Computed values

| Compound | Space group | Case | Theory | Remark | Result |
|---|---|---|---|---|---|
| second intermediate in the aqueous cleavage of the Ge-O bond of Ge(OH)3-OH by water | - | 3 further explicit waters, in pure water, associative path; at this point: adduct | B3LYP-D4/C-PCM | - | r(Ge–O_leaving) 1.835 angstrom |
| InGaZnO4 | P2/m | Li on Zn's site next to Li on Zn's site, with its cations ordered, net spin 0 μB at charge 0 and 1 μB at charge -1, in a metastable form at charge -1 | HISS | - | mass-weighted displacement ΔQ between charge states 0 and -1 7.50 amu^½ Å; maximum atomic displacement between charge states 0 and -1 1.25 angstrom |
| ZrO₂ | P2₁/c, No. 14 | baddeleyite structure, axes a < b < c, β = 99°, in tension along [001], other stresses relaxed | r²SCAN | - | [010] lateral strain at a longitudinal tensile strain of 8.1% -2.8 % |
| Ti diffusion along the (10-13)[1-210] symmetric tilt grain boundary in hcp Ru | - | - | GGA-PBEsol | the same calculation in r2SCAN missed its lab check | E_m(Ti_Ru–V_Ru) along [12̄10] 1.40 eV; E_m(Ti_Ru–V_Ru) along [303̄2̄] 3.10 eV |
| monoclinic HfO2 | P21/c | Lu on Hf's site next to interstitial Cu, charge -2, atom: Cu with 4 O at 1.96 to 2.38 Å, 4 Hf at 2.55 to 2.79 Å and 1 Lu at 2.60 Å, part of the defect | HSE06 ΔSCF on r2SCAN geometries | such values missed their lab check, which had only other elements | Cu 2p binding energy minus that of copper substituting for hafnium in charge state -3 2.12 eV |
| a shorted capacitor of polar (Pca21) Hf0.5Zr0.5O2 (111) between Ru(0001) electrodes | - | 6 cation planes thick, ordered alloy, hcp Ru strained to fit the film, abrupt single-domain model, polarization counted from cubic fluorite, with Mo in place of all the outermost cations and 1 O added for each outermost cation at its top interface, polarized away from the top interface | LDA on r2SCAN+rVV10 geometries | not checked against measurements | n-type Schottky barrier shift at the top interface with respect to the stoichiometric case 0.62 eV |
| polar Pca2_1 Hf₀.₅Zr₀.₅O₂(001) slab between two RuAl(110) electrodes held at the same potential | - | 8 cation planes thick, ordered alloy, CsCl-type RuAl strained to fit the film, abrupt single-domain model, polarization counted from cubic fluorite, with 1 O added for each outermost cation at its top interface | RPBE on r2SCAN+rVV10 geometries | not checked against measurements; an electrode reconstructed | average electron barrier of the two contacts, poled up minus poled down -0.13 eV; energy per unit area for upward polarization relative to downward -0.40 J/m2 |
| diamond cubic Si | - | Se_Si-Clᵢ, in its lowest form at each charge | HSE | - | (+1/0) charge transition level above the VBM at -1.5% hydrostatic volume change 1.064 eV; (+1/0) charge transition level above the VBM at +1.5% hydrostatic volume change 1.101 eV; CTL (+1/0) from the valence band edge at -1% strain, [110] uniaxial loading, most favourable orientation 1.003 eV |